Calculated properties

## C11H12ClNO4 (P-1)
r²SCAN+rVV10 results
nearest neighbours (H–O): 0.97 Å
nearest neighbours (H–N): 1.05 Å
nearest neighbours (C–H): 1.08 Å
nearest neighbours (C–O): 1.24 Å
nearest neighbours (C–N): 1.33 Å
nearest neighbours (C–C): 1.37 Å